EAM (force field) run on Al3Cu (Pm-3m, cubic) finished: shear modulus (Hill average) = 39.93 GPa, Young's modulus (Hill average) = 106.2 GPa, energy relative to the P-3m1 structure = -36.39 meV/atom, Poisson's ratio (Hill average) = 0.330, longitudinal speed of sound in a polycrystal = 6.383 km/s, transverse speed of sound in a polycrystal = 3.219 km/s